Computed values

Task: estimate the hybrid DFT (HSE06) result for a gallium self-interstitial in monoclinic IGZO in No. 10 (with its cations ordered, net spin 1 μB at charge +2 and 0 μB at charge +1, in a metastable form at charge +1) (remark: one charge is never the lowest (negative U); the same atoms are lower as another defect; from an extrapolated curve; such barriers missed their lab check, and real ones can be far lower).
Answer: classical capture barrier from the configuration-coordinate curves (electron capture at charge +2) 0.05 eV, Marcus capture barrier (electron capture at charge +2) 0.06 eV and Marcus capture barrier (hole capture at charge +1) 1.32 eV

Task: estimate the HISS result for interstitial H in HfZrO4 in Pc (net spin 0 μB at charge +1 and 1 μB at charge 0) (remark: one charge is never the lowest (negative U); from an extrapolated curve; such barriers missed their lab check, and real ones can be far lower).
Answer: classical capture barrier from the configuration-coordinate curves (electron capture at charge +1) 0.07 eV and Marcus capture barrier (electron capture at charge +1) 0.09 eV

Q: What does DFT (r2SCAN) give for a silicon divacancy (v_Si–v_Si) in 4H-silicon carbide (on the quasi-cubic site of Si and the quasi-cubic site of Si, net spin 2 μB at charge 0 and 3 μB at charge -1) (remark: the same atoms are lower as another defect; the spin is unsure; may be a broken-symmetry spin state; from an extrapolated curve; such barriers missed their lab check, and real ones can be far lower)?
A: The classical capture barrier from the configuration-coordinate curves (hole capture at charge -1) is 0.66 eV.

Task: estimate the HISS result for a manganese-for-hafnium substitution in m-hafnium dioxide (net spin 4 μB at charge -1 and 5 μB at charge -2) (remark: such barriers missed their lab check, and real ones can be far lower).
Answer: classical capture barrier from the configuration-coordinate curves (electron capture at charge -1) 0.38 eV and Marcus capture barrier (electron capture at charge -1) 0.45 eV

Task: estimate the DFT (r2SCAN) result for B on Si's site next to a vacancy of O in α-quartz SiO2 in P3221 (net spin 0 μB at charge +1 and 1 μB at charge 0, in a metastable form at charge 0) (remark: one vibration describes it poorly; such barriers missed their lab check, and real ones can be far lower).
Answer: classical capture barrier from the configuration-coordinate curves (hole capture at charge 0) 0.67 eV

Task: estimate the DFT (r2SCAN) result for a tellurium-for-oxygen substitution in monoclinic zirconium oxide (on the O site with 3 Zr neighbours at a mean 2.09 Å, net spin 1 μB at charge +3 and 0 μB at charge +2, in a metastable form at charge +3) (remark: it has rearranged away from the named sites; one charge is never the lowest (negative U); such barriers missed their lab check, and real ones can be far lower).
Answer: classical capture barrier from the configuration-coordinate curves (electron capture at charge +3) 1.16 eV and Marcus capture barrier (electron capture at charge +3) 1.22 eV

Task: estimate the hybrid DFT (HSE06) result for a nitrogen-for-oxygen substitution in β-gallia (on the O site with 3 Ga neighbours at a mean 1.91 Å, net spin 1 μB at charge +4 and 0 μB at charge +3) (remark: it has rearranged away from the named sites; the same atoms are lower as another defect; one charge is never the lowest (negative U); the spin is unsure; the host also self-traps holes; such barriers missed their lab check, and real ones can be far lower).
Answer: classical capture barrier from the configuration-coordinate curves (hole capture at charge +3) 0.07 eV and Marcus capture barrier (hole capture at charge +3) 0.06 eV

Q: What does DD-r2SCAN give for a substitutional chromium impurity in c-silicon (net spin 2 μB at charge 0 and 3 μB at charge -1) (remark: may be a broken-symmetry spin state; from an extrapolated curve; such barriers missed their lab check, and real ones can be far lower)?
A: The classical capture barrier from the configuration-coordinate curves (electron capture at charge 0) is 0.02 eV.

Q: What does DD-r2SCAN give for a substitutional chromium impurity in diamond-cubic germanium in No. 227 (net spin 2 μB at charge 0 and 3 μB at charge -1) (remark: may be a broken-symmetry spin state; the carrier changes its orbital on the way; from an extrapolated curve; such barriers missed their lab check, and real ones can be far lower)?
A: The classical capture barrier from the configuration-coordinate curves (electron capture at charge 0) is 0.11 eV and the classical capture barrier from the configuration-coordinate curves (hole capture at charge -1) is 0.15 eV.

Q: What does DD-r2SCAN give for an arsenic-for-nitrogen substitution in beta-silicon nitride (on the N site with 3 Si neighbours at a mean 1.73 Å, net spin 1 μB at charge +1 and 0 μB at charge 0, in a metastable form at charge 0) (remark: one charge is never the lowest (negative U); such barriers missed their lab check, and real ones can be far lower)?
A: The classical capture barrier from the configuration-coordinate curves (hole capture at charge 0) is 1.80 eV and the Marcus capture barrier (hole capture at charge 0) is 1.39 eV.

Task: estimate the DFT (r2SCAN) result for a fluorine-for-nitrogen substitution in wurtzite gallium(III) nitride in No. 186 (net spin 1 μB at charge +1 and 0 μB at charge 0) (remark: one charge is never the lowest (negative U); such barriers missed their lab check, and real ones can be far lower).
Answer: classical capture barrier from the configuration-coordinate curves (electron capture at charge +1) 0.08 eV, Marcus capture barrier (electron capture at charge +1) 0.07 eV, classical capture barrier from the configuration-coordinate curves (hole capture at charge 0) 0.16 eV and Marcus capture barrier (hole capture at charge 0) 0.21 eV

Task: estimate the HISS result for a missing phosphorus atom in zinc-blende indium(III) phosphide (net spin 0 μB at charge +1 and 1 μB at charge 0) (remark: one charge is never the lowest (negative U); such barriers missed their lab check, and real ones can be far lower).
Answer: classical capture barrier from the configuration-coordinate curves (electron capture at charge +1) 0.02 eV, Marcus capture barrier (electron capture at charge +1) 0.02 eV, classical capture barrier from the configuration-coordinate curves (hole capture at charge 0) 1.90 eV and Marcus capture barrier (hole capture at charge 0) 0.63 eV

Q: What does DFT (r2SCAN) give for a vacancy of Si in Si2N2O in Cmc21 (net spin 0 μB at charge 0 and 1 μB at charge -1, in a metastable form at charge -1) (remark: one charge is never the lowest (negative U); such barriers missed their lab check, and real ones can be far lower)?
A: The classical capture barrier from the configuration-coordinate curves (electron capture at charge 0) is 0.97 eV, the Marcus capture barrier (electron capture at charge 0) is 0.95 eV, the classical capture barrier from the configuration-coordinate curves (hole capture at charge -1) is 0.77 eV and the Marcus capture barrier (hole capture at charge -1) is 0.54 eV.

Q: What does DFT (r2SCAN) give for P on O's site in MgO in Fm-3m (net spin 0 μB at charge +5 and 1 μB at charge +4) (remark: it has rearranged away from the named sites; one charge is never the lowest (negative U); an unsure charge correction; the carrier changes its orbital on the way; one vibration describes it poorly; from an extrapolated curve; such barriers missed their lab check, and real ones can be far lower)?
A: The classical capture barrier from the configuration-coordinate curves (electron capture at charge +5) is 2.05 eV.

Q: What does DD-r2SCAN give for a selenium-for-oxygen substitution in sapphire (aluminium oxide) (net spin 1 μB at charge +5 and 0 μB at charge +4) (remark: it has rearranged away from the named sites; an unsure charge correction; such barriers missed their lab check, and real ones can be far lower)?
A: The classical capture barrier from the configuration-coordinate curves (hole capture at charge +4) is 0.09 eV and the Marcus capture barrier (hole capture at charge +4) is 0.08 eV.

Task: estimate the DD-r2SCAN result for the carbon–vacancy complex (C_Si–v_Si) in zinc-blende Si0.5Ge0.5 in No. 216 (an ordered alloy, net spin 1 μB at charge +1 and 0 μB at charge 0) (remark: the same atoms are lower as another defect; the spin is unsure; may be a broken-symmetry spin state; from an extrapolated curve; such barriers missed their lab check, and real ones can be far lower).
Answer: classical capture barrier from the configuration-coordinate curves (hole capture at charge 0) 0.00 eV